Relaxed structures from a DFT study of N on P's site next to S on P's site in GaP (F-43m)

They can include metastable forms, forms that only their symmetry keeps from distorting, and reference structures, such as a clean host or a free molecule. Many lattices were held, and may come from another functional. Learned potentials proposed many of the starting structures, and made any amorphous part.

A supercell with the defect (108 Ga, 1 N, 106 P and 1 S atoms, net moment 1 μB), relaxed in HSE06:
216
Lattice="0 0 16.3558 0 16.3559 0 -16.3559 0 0" pbc="T T T"
Ga -10.893 0.009 0.004
Ga -5.45 0.003 0.005
Ga -0.001 0.009 0
Ga -13.637 2.731 0.001
Ga -8.16 2.742 0.007
Ga -10.901 5.454 0.004
Ga -13.624 8.179 0.004
Ga -10.894 10.903 0.001
Ga -13.611 13.648 0
Ga -8.173 13.622 0.002
Ga -2.725 13.637 0.003
Ga -5.337 5.565 0.2
Ga -2.974 7.912 0.239
P -15.012 6.822 1.346
P -4.083 12.25 1.346
P -15.015 1.387 1.367
P -9.531 1.374 1.366
P -4.093 1.37 1.365
P -12.274 4.096 1.364
P -6.798 4.107 1.372
P -1.431 4.145 1.364
N -4.18 6.725 1.397
P -9.534 6.811 1.364
P -12.26 9.54 1.364
P -6.76 9.474 1.366
S -1.336 9.57 1.365
P -9.518 12.245 1.369
P -14.968 12.293 1.383
P -12.256 15.005 1.37
P -6.809 14.987 1.364
P -1.364 15 1.364
Ga -2.933 5.599 2.539
Ga -5.309 7.967 2.541
Ga -13.639 0.015 2.724
Ga -2.733 0.008 2.724
Ga -10.907 2.729 2.726
Ga -5.464 2.728 2.735
Ga -0.045 2.766 2.718
Ga -8.176 5.44 2.735
Ga -13.641 5.461 2.724
Ga -10.896 8.171 2.724
Ga -13.612 10.906 2.728
Ga -8.138 10.859 2.719
Ga -16.354 13.649 2.728
Ga -10.89 13.622 2.724
Ga -5.444 13.62 2.724
Ga -8.175 16.354 2.726
Ga -16.334 8.161 2.757
Ga -2.744 10.929 2.758
P -4.095 4.138 4.036
P -6.768 6.808 4.037
P -1.448 6.817 4.001
P -4.088 9.457 4
P -12.271 1.368 4.09
P -6.818 1.357 4.094
P -1.372 1.373 4.084
P -15.008 4.099 4.08
P -9.547 4.086 4.094
P -12.27 6.816 4.086
P -9.53 9.532 4.085
P -14.993 9.554 4.088
P -12.258 12.267 4.094
P -6.805 12.251 4.081
P -1.35 12.268 4.088
P -14.993 15.002 4.094
P -9.536 14.989 4.091
P -4.088 14.99 4.087
Ga -13.639 2.735 5.449
Ga -2.737 2.762 5.415
Ga -5.46 5.444 5.441
Ga -0.047 5.468 5.401
Ga -8.142 8.166 5.417
Ga -2.727 8.179 5.438
Ga -5.435 10.857 5.402
Ga -8.169 13.62 5.449
Ga -10.904 0 5.451
Ga -0.006 0.012 5.451
Ga -8.181 2.723 5.455
Ga -10.905 5.452 5.454
Ga -13.631 8.175 5.452
Ga -10.892 10.898 5.452
Ga 0 10.904 5.465
Ga -13.627 13.632 5.453
Ga -2.729 13.628 5.453
Ga -5.452 16.354 5.454
P -14.998 1.37 6.816
P -9.543 1.361 6.819
P -4.088 1.381 6.796
P -12.274 4.093 6.816
P -6.817 4.088 6.815
P -1.373 4.102 6.798
P -15.019 6.815 6.79
P -9.524 6.817 6.797
P -4.091 6.814 6.803
P -12.265 9.539 6.813
P -6.802 9.531 6.799
P -1.368 9.536 6.811
P -4.09 12.241 6.79
P -14.991 12.269 6.818
P -9.534 12.262 6.817
P -12.266 14.994 6.818
P -6.811 14.986 6.816
P -1.365 14.995 6.813
Ga -13.633 0.004 8.178
Ga -2.731 0.009 8.172
Ga -10.907 2.729 8.18
Ga -5.452 2.727 8.177
Ga -0.009 2.739 8.172
Ga -13.644 5.458 8.17
Ga -8.178 5.453 8.177
Ga -2.732 5.457 8.174
Ga -10.895 8.172 8.172
Ga -5.448 8.173 8.175
Ga -0.005 8.175 8.177
Ga -13.629 10.9 8.181
Ga -8.165 10.895 8.173
Ga -2.73 10.9 8.177
Ga -10.9 13.628 8.178
Ga -5.446 13.615 8.171
Ga -0.004 13.632 8.181
Ga -8.175 16.353 8.18
P -12.269 1.365 9.543
P -6.812 1.363 9.544
P -1.368 1.37 9.54
P -15.002 4.097 9.543
P -9.54 4.091 9.544
P -4.09 4.091 9.542
P -12.269 6.816 9.54
P -6.813 6.814 9.541
P -1.367 6.814 9.542
P -14.997 9.537 9.542
P -9.533 9.535 9.541
P -4.09 9.537 9.543
P -12.265 12.265 9.543
P -6.806 12.258 9.544
P -1.367 12.263 9.542
P -14.995 14.994 9.542
P -9.539 14.991 9.543
P -4.087 14.99 9.541
Ga -10.902 0.001 10.906
Ga -5.447 0.005 10.914
Ga -0.004 0.003 10.904
Ga -13.633 2.732 10.903
Ga -8.174 2.729 10.91
Ga -2.729 2.732 10.913
Ga -10.898 5.456 10.914
Ga -5.449 5.455 10.91
Ga -0.007 5.456 10.916
Ga -13.639 8.172 10.914
Ga -8.171 8.174 10.914
Ga -2.733 8.171 10.909
Ga -10.9 10.9 10.905
Ga -5.447 10.896 10.918
Ga -0.005 10.899 10.909
Ga -13.629 13.63 10.906
Ga -8.172 13.626 10.904
Ga -2.73 13.619 10.916
P -14.995 1.366 12.267
P -9.54 1.364 12.271
P -4.095 1.383 12.288
P -12.27 4.093 12.271
P -6.811 4.094 12.277
P -1.371 4.096 12.28
P -15.013 6.824 12.291
P -9.521 6.809 12.289
P -4.09 6.814 12.279
P -12.269 9.538 12.271
P -6.806 9.532 12.283
P -1.369 9.534 12.274
P -4.08 12.244 12.295
P -14.995 12.265 12.27
P -9.537 12.264 12.268
P -12.266 14.993 12.269
P -6.811 14.99 12.271
P -1.366 14.992 12.272
Ga -13.63 0.004 13.63
Ga -8.172 0.002 13.634
Ga -2.729 0.005 13.632
Ga -10.902 2.731 13.634
Ga -0.004 2.729 13.631
Ga -13.638 5.455 13.633
Ga -10.9 8.175 13.633
Ga -13.632 10.903 13.635
Ga -8.174 10.9 13.632
Ga -10.899 13.63 13.631
Ga -5.45 13.622 13.634
Ga -0.001 13.627 13.635
Ga -5.448 2.764 13.671
Ga -8.141 5.455 13.671
Ga -2.729 5.458 13.658
Ga -5.444 8.173 13.662
Ga -0.051 8.17 13.669
Ga -2.732 10.849 13.674
P -12.267 1.367 14.997
P -6.812 1.368 15
P -1.367 1.367 14.995
P -15.001 4.094 14.997
P -9.536 4.091 15
P -12.268 6.814 14.995
P -15.004 9.533 15.005
P -9.537 9.537 14.995
P -12.263 12.266 14.997
P -6.81 12.258 14.998
P -1.37 12.256 15.005
P -14.993 14.996 14.997
P -9.536 14.992 14.998
P -4.09 14.993 14.995
P -4.104 4.146 15.058
P -6.758 6.799 15.059
P -1.428 6.838 15.06
P -4.063 9.469 15.069
Ga -0.033 5.448 16.343
Ga -5.455 10.869 16.345
Ga -16.297 10.963 16.347
Ga -2.731 2.737 16.351
Ga -8.167 8.173 16.351
